Calculated properties

ScNi2In in Immm
functional: HSE06
N(E) within ~0.4 eV of EF: 0.469 states/eV per atom